Simulation summary

crystal	space group	system	functional	remark	result
amorphous SiO2 surface with an OH density of 4.1 nm⁻²	-	reaction O-H* + SiPh(OMe)3 → O-SiPh(OMe)2* + MeOH (SiPh(OMe)3 = trimethoxy(phenyl)silane), cell footprint 1.45 nm²	rev-vdW-DF2//r2SCAN+rVV10	r2SCAN+rVV10 missed its lab check on barriers; one patch of a glass that a learned potential made; the slab has a lower form	activation energy from the adsorbed state 1.34 eV; apparent activation energy relative to the separated reactants -0.04 eV
CH3CHC* on the Mo/N-terminated β-Mo2N(001) surface	-	-	rev-vdW-DF2	-	net atoms-in-molecules (AIM) charge of the adsorbate -1.04 e; ΔΦ (after minus before adsorption) at one adsorbate per 1.08 nm² -0.07 eV; highest adsorbate normal-mode frequency (harmonic approximation) 2984 cm-1
OBO* dissociation to BO* + O* at the (0001) surface of ruthenium	-	-	optB88-vdW//rev-vdW-DF2	the same calculation in rev-vdW-DF2 missed its lab check	activation energy from the adsorbed reactant 1.11 eV
reaction AsO2H(g) → As(O)H(g) + O(g)	-	-	CCSD(T)//ωB97X-D3(BJ)	not checked against measurements	BDE at 0 K 3.66 eV
Si	Fd-3m	V_Si at the 30° Shockley partial dislocation line, Burgers vector 1/6⟨112⟩, line along ⟨110⟩, glide plane (111), core structure: glide set, with its core atoms paired along the line, one defect per 15.4 Å of line	r2SCAN	not checked against measurements	charge transition level ε(+1/0) in the bulk, relative to the VBM 0.03 eV; charge transition level ε(0/-1) in the bulk, relative to the VBM 0.56 eV; charge transition level ε(-1/-2) in the bulk, relative to the VBM 0.70 eV
bare Cu(111)	-	ordered monolayer of the carboxylic acid C13H10O2 (R-COOH → RCOO* + ½ H2, R = biphenyl-4-yl)	rev-vdW-DF2	not checked against measurements; a small difference, which magnifies errors	ΔE_rxn per additional molecule for a coverage change from 3.64 to 4.55 nm⁻² (exothermic if negative) -1.6 eV; ΔE_rxn per additional molecule for a coverage change from 4.55 to 5.21 nm⁻² (exothermic if negative) -0.1 eV
amorphous Al2O3 with 7.2 OH per nm²	-	Mo(CO)6 adsorbed on a full inhibitor layer of hexanethiol (bound by HexSH + OH* → C6H13S* + H2O; 4.5 per nm²), 1.11 nm² cell	ωB97M-V//r2SCAN+rVV10	not checked against measurements; one patch of a glass that a learned potential made; the slab has a lower form	adsorption energy for molecular (undissociated) adsorption, negative if favourable -0.47 eV
amorphous InGaZnO4 of low density (5.53 g/cm³)	-	Zn atom (bonded to 4 O; 3.40 Å from the defect) at interstitial H (charge -1; as a hydroxyl; nearest metals Zn at 2.4 Å, In at 2.5 Å, In at 2.5 Å, In at 2.6 Å and Ga at 2.9 Å)	HSE06 on r2SCAN geometries	such values missed their lab check; a learned potential made the glass; it may ionize in a larger cell; metals trap two of the electrons, and in HSE06 such forms are almost never as stable as charge +1	⁶⁷Zn NQCC (C_Q) 23.7 MHz